## (001) Co$_{5}$MoTi$_{6}$ surface [Immm], 6.3 Å thick layer
r2SCAN results
remark: doubtful
E$_{vac}$ − E$_{F}$: 4.25 eV

## (0001) Ru$_{3}$Nb surface [P6$_{3}$/mmc], 8.7 Å thick layer
r2SCAN results
E$_{vac}$ − E$_{F}$: 4.48 eV

## TiAu4 [I4/m], (100) surface, 9.7 Å film
HSE06 results
E$_{vac}$ − E$_{F}$: 5.02 eV

## La2Pd4P3 [I-4m2], (100) surface, 4.2 Å film
r2SCAN results
E$_{vac}$ − E$_{F}$: 3.87 eV

## (110) Pd$_{2}$RuHf$_{3}$ surface [P4/mmm], 6.8 Å thick layer
r2SCAN results
E$_{vac}$ − E$_{F}$: 4.03 eV

## (010) Bi$_{4}$AuPd surface [P2$_{1}$/c], 3.4 Å thick layer
HSE06 results
E$_{vac}$ − E$_{F}$: 4.64 eV

## (100) InAg$_{2}$Mg$_{2}$ surface [P4/mbm], 11.3 Å thick layer
BLYP results
E$_{vac}$ − E$_{F}$: 3.44 eV

## (110) Mo$_{4}$Ta$_{5}$ surface [I4/mmm], 6.8 Å thick layer
LDA results
E$_{vac}$ − E$_{F}$: 4.54 eV

## SrAg2InGa [Imm2], (010) surface, 6.7 Å film
HSE06 results
E$_{vac}$ − E$_{F}$: 3.74 eV

## MgAu8Al2 [C2/m], (110) surface, 7.7 Å film
WC results
E$_{vac}$ − E$_{F}$: 4.89 eV

## Ta5Pd [P4/mmm], (110) surface, 7.0 Å film
r2SCAN+SOC results
E$_{vac}$ − E$_{F}$: 4.61 eV

## (110) half-Heusler RuHfSb surface, 8.8 Å thick layer
PBEsol results
E$_{vac}$ − E$_{F}$: 4.08 eV

## (001) TiZrGe surface [I4/mmm], 7.4 Å thick layer
BEEF-vdW results
E$_{vac}$ − E$_{F}$: 3.42 eV

## (110) Ru$_{2}$VMg surface [P4/mmm], 6.3 Å thick layer
r2SCAN+rVV10 results
E$_{vac}$ − E$_{F}$: 4.59 eV

## (11$\bar{2}$0) HgSnS$_{2}$ surface [P$\bar{3}$m1], 10.9 Å thick layer
r2SCAN results
E$_{vac}$ − E$_{F}$: 4.61 eV

## (110) ZnLaCa surface [I4mm], 12.7 Å thick layer
SG4 results
E$_{vac}$ − E$_{F}$: 2.83 eV

## (11$\bar{2}$0) PtNi surface [P3m1], 5.3 Å thick layer
HSE06 results
remark: doubtful
E$_{vac}$ − E$_{F}$: 4.65 eV

## CoNi3Al3 [Imm2], (010) surface, 8.8 Å film
r2SCAN results
E$_{vac}$ − E$_{F}$: 4.48 eV

## (100) Ir$_{4}$Ru surface [I4/m], 12.1 Å thick layer
MGGAC results
E$_{vac}$ − E$_{F}$: 5.04 eV

## SnRuCa, thin film exposing the (100) face, ~9 Å thick, indexed on the ordered crystal's axes, outermost Ca replaced by Sr
HISS results
E$_{vac}$ − E$_{F}$: 3.14 eV

## (100) Al$_{3}$PtRu$_{2}$ surface [Cmmm], 8.4 Å thick layer
LDA results
E$_{vac}$ − E$_{F}$: 5.10 eV

## (110) Sn$_{4}$Au$_{5}$Cu surface [I4], 11.8 Å thick layer
r2SCAN+SOC results
E$_{vac}$ − E$_{F}$: 4.39 eV

## NpAs2 [P4/nmm], (100) surface, 3.9 Å film
r2SCAN results
E$_{vac}$ − E$_{F}$: 4.76 eV

## MoVPtSe$_{6}$ [Cm], ultrathin sheet, number of layers: 1
r2SCAN+rVV10 results
E$_{vac}$ − E$_{F}$: 5.63 eV

## (101) Al$_{5}$CuRh$_{4}$ surface [P4/mmm], 11.6 Å thick layer
optB88-vdW results
E$_{vac}$ − E$_{F}$: 3.93 eV

## Co$_{2}$NbMg, thin film exposing the (110) face, approximately 11 Å thick, with Ga on the outermost Mg sites
HSE06 results
remark: doubtful
E$_{vac}$ − E$_{F}$: 4.19 eV

## (11$\bar{2}$0) Ga$_{4}$PdIr$_{2}$Ba surface [R$\bar{3}$m], 8.5 Å thick layer
r2SCAN results
E$_{vac}$ − E$_{F}$: 3.86 eV

## (11$\bar{2}$0) La$_{3}$N$_{2}$S surface [P$\bar{3}$m1], 5.7 Å thick layer
HSE06 results
E$_{vac}$ − E$_{F}$: 2.10 eV

## (100) MoW$_{5}$Ta surface [Fmm2], 7.9 Å thick layer
HSE06 results
E$_{vac}$ − E$_{F}$: 4.15 eV

## (10$\bar{1}$0) IrLi$_{2}$Si$_{3}$ surface [P6$_{3}$/mmc], 12.9 Å thick layer
HSE06 results
E$_{vac}$ − E$_{F}$: 3.71 eV

## AlWTaTi, thin film exposing the (110) face, approximately 12 Å thick
PBEsol results
E$_{vac}$ − E$_{F}$: 4.87 eV

## VMoN2 [P-6m2], (11-20) surface, 8.4 Å film
HSE06 results
E$_{vac}$ − E$_{F}$: 4.62 eV